{"compound": "amorphous InGaZnO4 cooled from the melt at 270 K/ps", "system": "In atom (bonded to 6 O; 3.99 Å from the defect) at an O vacancy holding one H (charge +1; as H on metal; the missing O was bonded to 1 In, 1 Ga and 2 Zn; nearest metals Zn at 1.6 Å, In at 2.2 Å, Zn at 2.6 Å, Ga at 3.1 Å and In at 3.4 Å)", "method": "HSE06 on r2SCAN geometries", "remark": "such values missed their lab check, which had only other elements; a learned potential made the glass; includes a lasting rearrangement of the glass", "¹¹⁵In nuclear quadrupole coupling constant (C_Q) [MHz]": 248}
{"compound": "gas-phase dissociative ionization e⁻ + Se(SiMe3)Cl → SeCl + SiMe3⁺ + 2 e⁻", "method": "CCSD(T)//ωB97X-D3(BJ)", "remark": "not checked against measurements", "0 K thermochemical limit for the reaction [eV]": 9.64}
{"compound": "MoB (molybdenum monoboride)", "space_group": "I4_1/amd, No. 141", "system": "r2SCAN-optimized geometry", "method": "r2SCAN + Boltzmann transport with a constant mean free path", "remark": "this method missed its lab check", "ordinary RH (B ∥ a, B → 0, 295 K) [×10⁻¹⁰ m³/C]": -1.34, "295 K low-field ordinary Hall coefficient (B along c, electrons negative, holes positive) [×10⁻¹⁰ m³/C]": -0.761, "orientationally averaged weak-field ordinary Hall coefficient at 295 K [×10⁻¹⁰ m³/C]": -1.15}
{"compound": "amorphous In-Ga mixed oxide with a molar In-to-Ga ratio of 1:2", "system": "In atom (bonded to 5 O; 3.72 Å from the defect) at interstitial H (charge +1; as a hydroxyl; nearest metals Ga at 2.3 Å, In at 2.5 Å, Ga at 2.7 Å, Ga at 2.8 Å and In at 3.1 Å)", "method": "LAK on r2SCAN geometries", "remark": "such values missed their lab check, which had only other elements; a learned potential made the glass", "¹¹⁵In nuclear quadrupole coupling constant (C_Q) [MHz]": 347}
{"compound": "the gas-phase ion-pair formation e⁻ + TiCl3(SMe) → TiCl3⁻ + SMe⁺ + e⁻", "method": "ωB97M-V//ωB97X-D3(BJ)", "remark": "not checked against measurements; unsure, as CCSD(T) disagrees", "0 K thermochemical limit for the reaction [eV]": 9.44}
{"compound": "amorphous In-Ga-Zn oxide (In:Ga:Zn = 1:1:2)", "system": "metal with a share of the trapped electrons at an O vacancy holding one H (charge -1; with two electrons trapped on metals)", "method": "HSE06 on r2SCAN geometries", "remark": "such values missed their lab check; a learned potential made the glass; most sites may ionize in a larger cell; some sites include a lasting rearrangement of the glass; most sites are probably less stable than at charge +1", "mean abs(C_Q) of ⁶⁷Zn for 6 sites with Zn as that atom [MHz]": 24.0, "⁶⁷Zn C_Q magnitude (min of 6 Zn sites) [MHz]": 14.0, "maximum absolute nuclear quadrupole coupling constant C_Q of zinc-67 among 6 sites where that atom is zinc [MHz]": 38.3, "⁶⁷Zn C_Q magnitude std. dev. (1σ, 6 Zn sites) [MHz]": 8.2}
{"compound": "free pair of neutral fluorine and rubidium atoms", "system": "lowest electronic state identified", "method": "scalar-relativistic r2SCAN", "highest occupied molecular orbital energy at a separation of 0.15 Å [eV]": -4.28, "highest occupied molecular orbital energy at a separation of 0.2 Å [eV]": -4.19, "highest occupied molecular orbital energy at a separation of 0.25 Å [eV]": -4.26, "highest occupied molecular orbital energy at a separation of 0.3 Å [eV]": -3.66, "highest occupied molecular orbital energy at a separation of 0.35 Å [eV]": -4.26, "highest occupied molecular orbital energy at a separation of 0.4 Å [eV]": -4.48}
{"compound": "CoSi2 (cobalt disilicide)", "space_group": "Fm-3m, No. 225", "system": "Cr_{Co}", "method": "r²SCAN", "remark": "not checked against measurements; it's magnetic in only some functionals", "formation energy above that of the most favorable Cr site, at the Co-rich extreme where the formation energy of a native defect falls to zero [eV]": 2.38, "formation energy above that of the most favorable Cr site, at the Si-rich extreme where the formation energy of a native defect falls to zero [eV]": 1.44, "formation energy relative to the most stable Cr site, at the midpoint of the chemical potential range [eV]": 1.91}
{"compound": "amorphous Al2O3 surface bearing 7.2 OH groups per nm²", "system": "reaction MoOCl4 → MoOCl3* + Cl*, in-plane cell area 1.11 nm², pressure of the gas 10 Pa", "method": "transition-state theory on optB88-vdW//r2SCAN+rVV10", "remark": "r2SCAN+rVV10 missed its lab check on sticking probabilities; includes a surface proton's move; one patch of a glass that a learned potential made; the product can fall back, so it assumes a further step that takes 1 s; the saddle may be that of another motion; the slab has a lower form; with estimated vibrations", "log10 of the site-normalized net reaction rate in s⁻¹ at 150 °C, with competing channels neglected": -1.8, "log10 of the site-normalized net reaction rate in s⁻¹ at 250 °C, with competing channels neglected": -1.8, "log10 of the site-normalized net reaction rate in s⁻¹ at 350 °C, with competing channels neglected": -3.5, "log10 of the site-normalized net reaction rate in s⁻¹ at 450 °C, with competing channels neglected": -4.9}
{"compound": "gaseous CrMe⁺", "system": "cation of: methylchromium", "method": "ωB97M-V//ωB97X-D3(BJ)", "GS spin multiplicity": 5}
{"compound": "amorphous SiO2 surface bearing 4.1 OH groups per nm²", "system": "WCl5 adsorbed on a full inhibitor layer of acetic acid (bound by AcOH + OH* → C2H3O2* + H2O; 3.4 per nm²), 1.45 nm² supercell", "method": "optB88-vdW//r2SCAN+rVV10", "remark": "not checked against measurements; one patch of a glass that a learned potential made; the slab has a lower form", "E_ads of the molecule (negative = bound) [eV]": -1.33}
{"compound": "In on Al's site near the interface of amorphous Al2O3 on amorphous InGaZnO4", "system": "0.2 Å into the amorphous InGaZnO4 from interface 1, at a site bonded to 5 O", "method": "HISS", "remark": "one site in one model; the same calculation in HSE06 missed its lab check", "Et − Ev (+2/0), a-InGaZnO4 [eV]": 1.85}